[DFT-r2SCAN] Zn3MoN4 (Pmn21): minimum site-exchange energy of two unlike atoms = 4.08 eV
[DFT-r2SCAN] Mn2Ge (P63/mmc): minimum site-exchange energy of two unlike atoms = 1.55 eV
[DFT-r2SCAN] D019 Fe3Ge (P63/mmc): minimum site-exchange energy of two unlike atoms = 1.61 eV
[DFT-r2SCAN] Re2Fe3Al4 (C2/m): minimum site-exchange energy of two unlike atoms = 0.23 eV
[DFT-r2SCAN] Y2Zn2Ga3 (Cmcm): minimum site-exchange energy of two unlike atoms = 0.25 eV
[r²SCAN+U] NiSb2O6 (P42/mnm), elements: metals: minimum site-exchange energy of two unlike atoms = 2.45 eV
[DFT-r2SCAN] Mn3CoP4 (Pm): minimum site-exchange energy of two unlike atoms = 0.27 eV
[DFT-r2SCAN] Sc6Te2Se (C2/m): minimum site-exchange energy of two unlike atoms = 2.33 eV
[r²SCAN+rVV10] LiTlLaTe4 (P4/nmm): minimum site-exchange energy of two unlike atoms = -0.12 eV
[DFT-r2SCAN] monoclinic Cu2GeS3: minimum site-exchange energy of two unlike atoms = 1.61 eV
[DFT-r2SCAN] TiMnSn4 (P6222): minimum site-exchange energy of two unlike atoms = 0.44 eV
[DFT-r2SCAN] Mg4In2N (I41/amd): minimum site-exchange energy of two unlike atoms = 1.78 eV
[r²SCAN+rVV10] rocksalt GaTe (Fm-3m): minimum site-exchange energy of two unlike atoms = 1.45 eV
[DFT-r2SCAN] SrCuP (P63/mmc), elements: metals (remark: another defect is cheaper): minimum site-exchange energy of two unlike atoms = 5.06 eV
[r²SCAN+rVV10] YAlS3 (Ama2): minimum site-exchange energy of two unlike atoms = 1.04 eV
[DFT-r2SCAN] PrAsTe (Pnma): minimum site-exchange energy of two unlike atoms = 1.09 eV
[DFT-HSE06] Ga3AlP4 (I-42m): minimum site-exchange energy of two unlike atoms = -0.01 eV
[DFT-r2SCAN] chalcopyrite InGaP2 (I-42d): minimum site-exchange energy of two unlike atoms = 0.17 eV
[DFT-r2SCAN] Cu3AsSeS3 (Cm): minimum site-exchange energy of two unlike atoms = 1.25 eV
[DFT-r2SCAN] MnSn2 (I4/mcm): minimum site-exchange energy of two unlike atoms = 1.66 eV
[DFT-r2SCAN] NaAlO2 (Pna21): minimum site-exchange energy of two unlike atoms = 4.08 eV
[DFT-r2SCAN] cubic Laves phase LaAl2 (Fd-3m): minimum site-exchange energy of two unlike atoms = 3.50 eV
[DFT-r2SCAN] FeSi3 (P21/m): minimum site-exchange energy of two unlike atoms = 3.11 eV
[DFT-r2SCAN] stannite Cu2HgSnS4: minimum site-exchange energy of two unlike atoms = 0.22 eV